First-principles data

We ran HISS on the Cl_O defect in amorphous InGaZnO₄ with a low mass density of 5.24 g cm⁻³ (at an O position whose bonds measured 1.99 and 2.00 Å to Zn and 2.05 and 2.16 Å to In before the defect was created) (remark: a learned potential made the glass; not checked against measurements; one site in one model; the ion has left its site, so it's more like an interstitial near a neutral vacancy; includes a lasting rearrangement of the glass) and found that its charge-state transition level (1+/1−) under the CBM is -0.44 eV.